Calculated properties

With HSE06 on r2SCAN+rVV10 geometries, we obtain for cubic (B1) GaN with 8.33% cation-site Mg and 8.33% anion-site O substitution (cell and ions relaxed to zero stress, single Ga44Mg4N44O4 SQS cell) (remark: this method missed its lab check) a theoretical E_gap (counting any defect levels) of 2.16 eV. Calculations on NH3 adsorbed on Mo(110) precovered with 6.2 Br per nm² (1.12 nm² cell) with RPBE//rev-vdW-DF2 (remark: the same calculation in rev-vdW-DF2 missed its lab check on clean surfaces) yield an Ead (negative = bound) of -0.53 eV and a ΔΔE_ads vs. clean surface (positive = weaker binding) of 0.13 eV. Calculations on a substitutional lead impurity at the Σ5 (210)[001] symmetric tilt grain boundary in face-centered cubic aluminum (1 Pb per 0.18 nm² of GB, tension ⊥ GB, 0 K, fixed lateral cell, 32-site bicrystal, min. lateral size 4.0 Å, GB–GB distance 15 Å) with r2SCAN (remark: not checked against measurements; usually a few % past an instability) yield an ideal tensile strength (maximum normal stress) of 5.2 GPa. Calculations on As(NMe2)3 adsorbed on α-cristobalite SiO2(101) with 4.9 single silanols per nm² (molecularly adsorbed at 0.61 per nm²) with HSE06-D3//r2SCAN+rVV10 (remark: the same calculation in r2SCAN+rVV10 missed its lab check) yield an energy of adsorption, negative when adsorption is favorable of -1.05 eV.